Calculated properties

CsVO2(SeO3) (space group P21), (100) surface, ending in O over O, from the bulk band edges / r2SCAN / electron affinity χ 3.98 eV
(001) monoclinic Ba2Mg2P3 surface (space group C2/m), outermost layer P, subsurface Mg and Ba, from the bulk band edges / HSE06 / electron affinity χ 3.80 eV
(110) monoclinic KErW surface (space group C2/c), outermost layer O, subsurface 2 O, from the bulk band edges / HSE06 (remark: 4f levels left out) / electron affinity χ 2.92 eV
(100) cubic Mg6MnS8 surface (space group Fm-3m), outermost layer Mg2MnS4, subsurface S, from the bulk band edges / HSE06 / electron affinity χ 4.91 eV
(10-10) trigonal barium zinc niobium oxide surface (space group P-3m1), outermost layer a half layer of BaZnO, subsurface 2 O, from the bulk band edges / HSE06 / electron affinity χ 1.57 eV
(110) orthorhombic HfO5Y2 surface (space group Cmcm), outermost layer 2 O, subsurface O, from the bulk band edges / r2SCAN / electron affinity χ 1.39 eV
(11-20) rhombohedral MgTe2Zn surface (space group R3m), outermost layer MgTe2Zn, subsurface MgTe2Zn, from the bulk band edges / HSE06 / electron affinity χ 3.60 eV
(311) cubic AlNb4Se4Te4 surface (space group F-43m), outermost layer Nb, subsurface Se, Se (out of TeSe2) and Nb, from the bulk band edges / r2SCAN+rVV10 / electron affinity χ 4.13 eV
(10-14) rhombohedral potassium lutetium sulfide surface (space group R-3m), outermost layer S, subsurface KLu, from the bulk band edges / HSE06 / electron affinity χ 1.98 eV
(010) orthorhombic Ba2N5NbW surface (space group Cmc2_1), outermost layer a half layer of N, subsurface N and W, from the bulk band edges / r2SCAN / electron affinity χ 3.25 eV
(001) triclinic Ba2O10P2U surface (space group P-1), outermost layer P, subsurface O, from the bulk band edges / HSE06 / electron affinity χ 4.60 eV
(010) monoclinic AgInTe3Zn surface (space group Cm), outermost layer AgInTe3Zn, subsurface AgInTe3Zn, from the bulk band edges / r2SCAN+rVV10 / electron affinity χ 4.38 eV
(010) monoclinic lead zirconate titanate 50/50 surface (space group Cm), outermost layer a half layer of O, subsurface Pb2ZrTiO2, from the bulk band edges / HSE06 / electron affinity χ 2.85 eV
(21-34) rhombohedral Nb3O6Zr surface (space group R-3), outermost layer Zr0.5Nb0.5O2 (out of Nb3O6Zr), subsurface Zr0.5Nb2.5O4 (out of Nb3O6Zr) and Nb3O6Zr, from the bulk band edges / HSE06 / electron affinity χ 1.88 eV
(10-1) monoclinic MgO10P2Ti2 surface (space group P2_1/c), outermost layer O, subsurface O, O, a half layer of P, O, O and Ti, from the bulk band edges / r2SCAN / electron affinity χ 5.91 eV
(20-1) monoclinic Ca2O2S2Sn surface (space group C2/m), outermost layer Ca, subsurface O, from the bulk band edges / r2SCAN / electron affinity χ 2.18 eV
(110) orthorhombic CrCuMnO4 surface (space group Imma), outermost layer Cu, subsurface 2 O, from the bulk band edges / r2SCAN / electron affinity χ 3.99 eV
(311) cubic GeIrV surface (space group F-43m), outermost layer a half layer of Ir, subsurface V, from the bulk band edges / r2SCAN / electron affinity χ 3.80 eV
(001) triclinic Ge4SSe3 surface (space group P-1), outermost layer 2 Ge, subsurface SeS, from the bulk band edges / r2SCAN+rVV10 / electron affinity χ 3.78 eV
(101) tetragonal BeTe2Zn surface (space group I-42d), outermost layer a half layer of Te, subsurface Zn, from the bulk band edges / HSE06 / electron affinity χ 3.33 eV
(021) triclinic C6H4AgN5 surface (space group P-1), outermost layer H, subsurface AgCNH2, from the bulk band edges / HSE06 / electron affinity χ 2.51 eV
AgIrF6 (space group R-3), (10-14) surface, ending in F over F, from the bulk band edges / HSE06 / electron affinity χ 7.44 eV
(001) orthorhombic Cd4SeTe3 surface (space group Pmm2), outermost layer a half layer of Cd, subsurface 2 Te, from the bulk band edges / HSE06 / electron affinity χ 4.10 eV
(10-10) 8H-zinc(II) sulfide surface, outermost layer Zn2S2, subsurface Zn3S3, from the bulk band edges / HSE06 / electron affinity χ 3.61 eV [experimental value: ZnS (phase not stated): electron affinity 3.9 eV (300 K)]